formula	system	theory	remark	result
reaction Ni(CH3N(CH3)CH2CHN(CH3)CH3)Cl2* → NiCl2* + CH3N(CH3)CH2CHN(CH3)CH3* on Ni-terminated δ-Ni2Si(100) (axes b < a < c)	-	rev-vdW-DF2	the barrier may be far too high, as the path may not begin at the reactant's lowest pose	nickel-nitrogen distance in the activated complex (bond being broken) 2.51 angstrom; imaginary frequency of the transition state (magnitude, rigid slab) 66 1/cm; transition-state net Bader charge of the adsorbate -0.71 e; ΔZPE‡ (forward) 0.01 eV
β-Ga₂O₃ (space group C2/m) doped with 3.2×10²¹ cm⁻³ Ce (8.33% substitution on the Ga sublattice)	periodic array of neutral dopants, site beside 6 O, at the undoped r2SCAN lattice, no spin-orbit coupling	HSE06 on r2SCAN geometries	not checked against measurements	impurity scattering potential for electrons (rms matrix element times cell volume) at q = 0.87 Å⁻¹ and 1.74 eV from the conduction band edge 33 eV Å³